Computed values

| crystal | case | method | remark | result |
|---|---|---|---|---|
| α-cristobalite SiO2(101) with 4.9 single silanols per nm² after addition of 0.6 HCl per nm² | recoil ejection of H2O from the surface, single-trajectory MD, 0.7042 eV outward-normal recoil of the intact H2O, which has no covalent bonds to the surface and its O 0.34 Å below the highest atom, 1.63 nm² cell, 0 K | r2SCAN molecular dynamics | may be off, as the trajectory didn't conserve energy well | magnetic moment within the H2O's atomic spheres (at 19.3 fs) 0.00 μB; magnetic moment within the H2O's atomic spheres (at 40.3 fs) 0.00 μB; magnetic moment within the H2O's atomic spheres (at 65.8 fs) 0.00 μB; magnetic moment within the H2O's atomic spheres (at 95.8 fs) 0.00 μB |
| GaN(0001), with OH on three in four of the top Ga atoms and H2O on the rest | recoil ejection of H2O from the surface, kick along the outward normal to the group H2O as a whole, which has 1 O-Ga bond to the surface and whose O lies 0.52 Å below the highest atom, 1.05 nm² cell at 0 K, one trajectory after a recoil of 2.574 eV | r2SCAN molecular dynamics | may be off, as the trajectory didn't conserve energy well | magnetic moment within the H2O's atomic spheres (at 10.3 fs) 0.00 μB; magnetic moment within the H2O's atomic spheres (at 23.8 fs) 0.00 μB; magnetic moment within the H2O's atomic spheres (at 38.8 fs) 0.00 μB; magnetic moment within the H2O's atomic spheres (at 56.8 fs) 0.00 μB; magnetic moment within the H2O's atomic spheres (at 76.3 fs) 0.00 μB |